[HISS] Mg2Pb2SnS5 [R3m]: theoretical largest energy gap near the Fermi level = 0.911 eV, theoretical energy gap between occupied and unoccupied states = 0.911 eV
[GGA-PBEsol] Na4In4As3P [P1] (remark: doubtful: the gap is so narrow that the bands may be inverted): mh* (harmonic average over directions) = 0.390 m_e